{"formula": "B5N2Sb2As", "sg": "Cm, no. 8", "xc": "r²SCAN+SOC", "V/N [Å³ per atom]": 11.8}